- CuAgGeS2Te [Cm, No. 8], biaxially strained by +1.5% in the (010) plane: N12 energy relative to the unstrained cell 2.962 meV/atom, mean in-plane stress, positive in tension 1.597 GPa
- CeScSi [I4/mmm, No. 139], biaxially strained by -3% in the (001) plane: SevenNet-0 (machine-learned potential) energy relative to the unstrained cell 14.54 meV/atom, mean in-plane stress, positive in tension -3.327 GPa